RPBE//r2SCAN+rVV10 predicts that the etch step (*O)2SiF2 + CF3(g) → (*O)SiF2• + *OCF3 (CF3• breaking the Si-O back bond, from the O side) on amorphous SiO₂ with 4.1 × 10¹⁴ F atoms/cm² (cleaving the 1.61 Å bond of one Si at the site, initially bound to F (1.56, 1.58 Å) and O (1.60, 1.61 Å), 1.45 nm² slab cell) (remark: not checked against measurements; one patch of a glass that a learned potential made; one site of one small amorphous model; the surface is metastable, as it has a lower form) has a reactant adsorption energy (negative if bound) of 0.38 eV, a reaction energy from separated reactants to product of 2.29 eV and a reaction energy ΔE at the best site identified (product minus isolated reactants) of 1.78 eV. r2SCAN+rVV10 gives the reaction Si-H* + Cu(dmap)2 → Si-Cu(dmap)* + Hdmap (ligand exchange on a hydrogen-ended surface; dmap = 1-dimethylamino-2-propoxo) on H-terminated Si(100)-(2×1) with one H per dimer atom (surface supercell of 1.18 nm²) (remark: not checked against measurements) an adsorption energy before reaction (negative if bound) of -0.66 eV, an E_rxn (separated products vs. separated reactants) of 0.42 eV, a reaction energy ΔE, separated reactants → separated products, at the most favorable site found of 0.07 eV, a reaction energy ΔE, separated reactants → adsorbed products (before desorption) of -0.69 eV and an energy cost of desorbing the gaseous product from the surface of 1.11 eV. rev-vdW-DF2//r2SCAN+rVV10 gives the etch step (*Ge)2(*GeI)GeI + Cl2(g) → (*Ge)2GeICl + *GeICl (Cl2 breaking the Ge-Ge dimer bond) on Ge(100)-(2×1):I with one I on each dimer atom (cell area 1.28 nm²) (remark: not checked against measurements) an adsorption energy before reaction (negative if bound) of -0.27 eV, a reaction energy from the separated reactants to the product of -0.51 eV and a ΔE (separated reactants → product, best site) of -0.81 eV. HSE06-D3(BJ)//r2SCAN+rVV10 predicts that the reaction O-H* + B(OiPr)3 → O-B(OiPr)2* + iPrOH (first ligand exchange) on α-Al₂O₃(0001) hydroxylated to 15.3 bridging OH/nm² (simulation cell of area 1.37 nm²) (remark: not checked against measurements) has a reactant adsorption energy (negative if bound) of -1.01 eV, an energy of reaction ΔEr (reactants and products both separated) of -0.23 eV, a ΔE_rxn (separated reactants → separated products, best site found) of -0.37 eV, a ΔE (separated reactants → adsorbed products, before desorption) of -0.94 eV and a ΔE for desorption of the volatile product of 0.71 eV. r2SCAN+rVV10 gives the reaction N-H* + SnMe4 → N-SnMe3* + CH4 (first ligand exchange) on β-Si₃N₄(0001) with NH₂ at 6.0 × 10¹⁴ cm⁻² and NH at 6.0 × 10¹⁴ cm⁻² (simulation cell of area 1.50 nm²) (remark: not checked against measurements) a reactant adsorption energy (negative if bound) of -0.51 eV, an energy of reaction ΔEr (reactants and products both separated) of -0.66 eV, a ΔE (separated reactants → adsorbed products, before desorption) of -0.84 eV and a ΔE for desorption of the volatile product of 0.18 eV.